DFT results

F7KSnZr (Pmna, no. 53) | PBE0 | formation enthalpy -3.30 eV atom⁻¹
PrZnSn (P63/mmc) | r2SCAN meta-GGA | formation enthalpy -0.74 eV atom⁻¹